Calculated properties

r²SCAN gives the (110) surface of YAG (Y3Al5O12) (space group Ia-3d) (ending in half a plane of Al over O) a filled surface states above valence top of 1.29 eV, an empty surface states below conduction bottom of 0.65 eV and a tensile surface stress averaged over directions of -0.6 N/m. r²SCAN predicts that BiZr₂O₂ (space group I4/mmm) has a volume of 16.3 Å³ per atom. r²SCAN gives a (0001) slab of ThRhSn (space group P6̄2m) (top layer Th₃Rh, then Rh₂Sn₃ and, on the other side, top layer Rh₂Sn₃, then Th₃Rh) a mean surface energy of 1.68 J/m² and a mean tensile surface stress averaged over directions of 2.3 N/m. HSE06 gives a strontium dopant on a silver site (Sr_{Ag}) in AgHg₂GaS₄ (space group I4̄2m) a transition level above valence band (+1/0) of 1.19 eV and a transition level below conduction band (+1/0) of 0.00 eV. r²SCAN predicts that a (101̄0) slab of La₅RuPb₃ (space group P6₃/mcm) (top layer Pb, then La) has a tensile surface stress averaged over directions of 0.3 N/m. r²SCAN predicts that a (100) slab of HoMnSi (space group Pnma) (top layer Si, then Mn) has a surface energy of 1.76 J/m². r2SCAN+rVV10 with HSE06 band edges predicts that the hydrogen interstitial (Hᵢ) in Au₃NbTe₄ (space group P4̄3m) has a transition level above valence band (+1/-1) of 0.36 eV and a transition level below conduction band (+1/-1) of 1.21 eV. r2SCAN+U predicts that the (011) surface of MnTaO4 (space group P2/c) (ending in O over Mn) has a moment within spheres of topmost atoms (Mn) of 3.19 μB. r2SCAN+rVV10 predicts that C₄H₆Ag₂Mo₄N₆O₁₃ (space group P1̄) has a formation energy of -1.01 eV per atom. r²SCAN gives a (101̄4) slab of SrZrP₂ (space group R3̄m) (top layer P, then SrZr) a tensile surface stress averaged over directions of 1.1 N/m. r2SCAN with HSE06 band edges gives Mg on Al's site in AgAlSeS (space group Cc) a unpaired electrons (charge 0) of 1 and a unpaired electrons (charge -1) of 0.00. r²SCAN predicts that a (311) slab of Cu₂ZnO₄ (space group Fd3̄m) (top layer 3 O, then O) has a work function of 6.62 eV.